Simulation summary

With DFT (r2SCAN), we obtain for magnesium beryllium telluride (MgBeTe2) (No. 122) a volumetric mass density of 4.31 g/cc, an energy relative to competing phases of 38 meV per atom and an E_coh of 3.24 eV atom⁻¹.